Simulation summary

reduced-density amorphous InGaZnO4 (ρ = 5.24 g cm⁻³), In atom (neighbours O at 2.06, 2.10, 2.13, 2.16 and 2.33 Å; nearest metal Zn at 2.98 Å; 4.39 Å from the defect) at an O vacancy holding one H (charge 0; as H on metal; the missing O was bonded to 1 In, 1 Ga and 1 Zn; nearest metals Ga at 1.7 Å, Zn at 1.9 Å, Zn at 2.9 Å, In at 3.1 Å and In at 3.6 Å) by LAK on r2SCAN geometries (remark: a learned potential made the glass; it may ionize in a larger cell) → l = 0 component of the spin population in the atom's PAW augmentation sphere 0.010 electrons, on-site p spin magnetisation within the PAW radius 0.002 electrons, d-projected spin population within the atomic PAW sphere 0.000 electrons